With HSE06 ΔSCF on r2SCAN geometries, we obtain for a Zn atom (neighbours O at 1.93, 2.06, 2.07, 2.17 and 2.22 Å; nearest metal Zn at 2.66 Å) in amorphous InGaZnO4 (defect-free, quenched sample 8) (remark: not checked against measurements; a learned potential made the glass) a core-level Zn 2p binding-energy shift (relative to its element's mean in the defect-free film) of 0.02 eV.
With transition-state theory on HSE06-D3(BJ)//r2SCAN+rVV10, we obtain for tetrakis(dimethylamido)hafnium adsorbed on amorphous TiO2 with 4.1 OH/nm² (1.46 nm² supercell) (remark: not checked against measurements; one patch of a glass that a learned potential made) a Arrhenius activation energy of molecular desorption (250 °C) of 2.30 eV, a log10 of the rate constant of molecular desorption in s⁻¹ (150 °C) of -2.9, a log10 of the rate constant of molecular desorption in s⁻¹ (250 °C) of 2.4, a log10 of the rate constant of molecular desorption in s⁻¹ (350 °C) of 5.9 and a log10 of the rate constant of molecular desorption in s⁻¹ (450 °C) of 8.5.
With transition-state theory on rev-vdW-DF2//r2SCAN+rVV10, we obtain for the reaction O-H* + HfI4 → O-HfI3* + HI at a full inhibitor layer of bis(dimethylamino)dimethylsilane (bound by SiMe2(NMe2)2 + H* → SiC4H12N* + C2H7N; 2.1 per nm²), less one molecule per cell, on amorphous SiO2 with 4.1 OH/nm² (at a gas pressure of 10 Pa, in a 1.45 nm² simulation cell) (remark: not checked against measurements; an unconfirmed saddle; one patch of a glass that a learned potential made; the reference layer relaxed to a lower form; the separated products may be too high; the slab has a lower form; with estimated vibrations) a log10 of the net rate per site in s⁻¹, ignoring competing reactions (150 °C) of -0.4, a log10 of the net rate per site in s⁻¹, ignoring competing reactions (250 °C) of -0.7 and a log10 of the net rate per site in s⁻¹, ignoring competing reactions (350 °C) of -0.8.
Calculations on ZrCl4 adsorbed on bare In0.5Ga0.5As(110) (coverage 0.69 per nm², intact) with ωB97M-V//r2SCAN+rVV10 (remark: the same calculation in r2SCAN+rVV10 missed its lab check; the alloy is an ordered stand-in) yield an adsorption energy (negative if bound) of -1.39 eV.
Calculations on pyridine adsorbed on hydroxylated monoclinic ZrO2(-111) facet bearing 4.5 bridging OH groups per square nanometer (at a gas pressure of 10 Pa, in a 1.33 nm² simulation cell) with transition-state theory on rev-vdW-DF2//r2SCAN+rVV10 (remark: not checked against measurements; includes a rearrangement of the surface) yield a log10 of the equilibrium fractional coverage by the intact molecule, ignoring reactions (250 °C) of -3.0.
Calculations on C at the Σ5 (310)[001] symmetric tilt grain boundary in fcc Ir (interstitial, 1.07 solute atoms per nm²) with r2SCAN + Landauer transport (remark: this method missed its lab check on pure metals' clean boundaries; may not be converged) yield a specific resistance added to the clean boundary's of -0.011 fΩ m², a specific resistance of 0.778 fΩ m², a mean electron reflection probability of 61.4 % and a Landauer conductance per area of 0.7891 ×10¹⁵ S/m².
With RPBE//rev-vdW-DF2, we obtain for the reaction SiClCH3* → SiCH3* + Cl* on Ni-terminated δ-Ni2Si(100) (axes b < a < c) an activation barrier from the adsorbed reactant of 0.07 eV.
With PBE0-D3(BJ), we obtain for the gas-phase reaction AlH2Ph → AlH + C6H6 (remark: not checked against measurements) a reaction enthalpy at 298 K of 126.7 kJ/mol and a reaction entropy at 298 K and 1 bar of 118 J/(mol K).
With r²SCAN, we obtain for H at the coincidence interface of Mo(110) with Ru(0001) (one solute atom per 1.05 nm², matched at 15:16 surface cells, rotated by 24.7°, Ru strained by 3% and 0.9%) (remark: not checked against measurements; an idealized interface, with no sites tried inside the Ru) a segregation energy from an interstitial site in bulk Mo (negative if bound) (most stable site) of -0.51 eV.
Calculations on Al_Zr–V_O complex at the 180° (100) domain wall in orthorhombic Pca2_1 ZrO2 (with the tetragonal pattern reversed and the polar layers in register, charge +1, defect at (0, 0, 0) and (0.25, -0.25, 0.25) of the non-polar parent's cell, 3-fold O site, one defect per 51 Å² of wall) with r2SCAN on r2SCAN+rVV10 geometries (remark: not checked against measurements; the defect changes its form as the wall passes; a layer can be half reversed, so the wall's places are only nominal; uncorrected for its images' field, which can attract the wall) yield a binding energy to the wall (positive if they attract) of 1.044 eV.
Calculations on the conversion of aqueous [Mn(H2O)6]²⁺ to [Mn(C2H2N3)(H2O)5]⁺ by uptake of C2H2N3⁻ and loss of H2O (ligand, in any protonation state: 1,2,4-triazole) with r2SCAN-D4/SMD//B3LYP-D4 with no outer waters (remark: the same calculation in ωB97M-V/SMD missed its lab check; the method's mean absolute error on like measurements is 8.8 log units) yield a log10 of the binding constant at 25 °C of 8.7.
With BEEF-vdW on rev-vdW-DF2 geometries, we obtain for an ordered monolayer of the carboxylic acid C5H10O2 (R-COOH → RCOO* + ½ H2, R = butyl) on clean Co(0001) (3.81 molecules/nm², 1 per cell) (remark: not checked against measurements) a reaction energy per molecule (from the uncoated surface and the gas, negative if favourable) of -0.97 eV and a work function of the uncoated surface of 5.13 eV.
Calculations on gaseous Ru(CO)3(PH3) (name: tricarbonyl(phosphine)ruthenium) with ωB97X-D3(BJ) yield a zero-point energy of 1.451 eV.
With PBEsol, we obtain for rutile-structured TiO2 with Ti-site co-substitution of 1 Zn and 2 Sb per 8-f.u. supercell (lowest-energy ordering found, stress-free Imm2 structure, ideal rutile setting with a ≤ b, clamped single-domain response at 0 K) (remark: the same calculation in r2SCAN+rVV10 missed its lab check; a very soft mode makes the permittivity uncertain along one axis; functionals disagree over twofold along one direction; the cell is polar, so this may be a frozen ferroelectric's response; its symmetry isn't settled; one mode may be slightly unstable; undoped rutile TiO2 comes out much too soft) a lower bound on the mean static permittivity of 370, a lower bound on the static permittivity along a of 540, a lower bound on the static permittivity along b of 540 and a static permittivity along c of 36.2.
With harmonic transition-state theory on rev-vdW-DF2, we obtain for the decomposition of adsorbed CH3O to adsorbed CH3 and adsorbed O on the silicon-terminated (10-11) face of hexagonal MoSi2 (remark: this method missed its lab check on barriers) a log10 of the forward rate constant in s⁻¹ (200 °C) of -4.1, a log10 of the forward rate constant in s⁻¹ (300 °C) of -1.0, a log10 of the forward rate constant in s⁻¹ (400 °C) of 1.2 and a log10 of the backward rate constant in s⁻¹ (300 °C, per site at unit coverages) of -8.9.
With r²SCAN, we obtain for Ni2VAl (Fm-3m) (remark: not checked against measurements; the lattice has imaginary phonons at 295 K in one or more functionals) a product ρλ of resistivity and mean free path (constant mean free path) of 11.1 ×10⁻¹⁶ Ω m².